Calculated properties

hybrid DFT (HSE06) run on Ir₂ZrSi, (001) film, ~10 Å thick, indexed on the ordered crystal's axes, outermost Ir replaced by Co (remark: doubtful) finished: work function = 3.74 eV